Computed values

Calculations on magnesium beryllium zinc sulfide (MgBe2Zn2S5) (R3m) with r2SCAN meta-GGA yield a hole effective mass mh* harmonically averaged over directions of 0.565 mₑ.